Calculated properties

We ran AM05 on CuO (copper oxide) (P4_2/mmc) (uniaxial strain ∥ [110]: +2%) and found that its electronic DOS in a window of about ±0.2 eV centered on the Fermi energy is 0.549 states/eV per atom, its average Fermi velocity is 3.023 10⁵ m/s, its strain energy Es is 0.060 meV/atom and its stress along the uniaxial loading direction (positive for tension) is 0.025 GPa.
We ran DFT (r2SCAN) on Nb2CN (P4/mmm) (sheared by +3% between the [001] and [110] axes) and found that its average distance from each atom to its closest neighbor is 2.222 Å, its min. N–1NN distance is 2.222 Å and its maximum first-shell N–neighbour separation r_max is 2.224 Å.
When PbMnI4 (lead manganese iodide) (R-3m) is calculated with hybrid DFT (HSE06), the calculated band gap is 3.1 eV.
When LiTaO3 (R3c) is measured, the band gap is 4.7 eV. When LiTaO3 (lithium tantalum oxide) (Pnma) is calculated with DFT (r2SCAN), the calculated band gap is 3.2 eV.
We ran DFT-PBE on LiNbO3 (C2/m) (-0.5% biaxial strain in the (001) plane) and found that its hole effective mass (harmonic mean over directions) is 1.477 m0.
When TaNbTe8 (tantalum niobium telluride) (P422) is calculated with hybrid DFT (HSE06), the calculated band gap is 0.0 eV.
We ran DFT-PBE on SnSi3O8 (C2/m) (-3% (010) biaxial strain) and found that its average electron effective mass is 0.37 m0.
We ran DFT (LDA) on LiSbSe2 (Cm) (-1.5% (001) biaxial strain) and found that its maximum first-shell Sb–neighbour separation r_max is 3.168 Å and its strain perpendicular to the (001) plane is 0.887 %.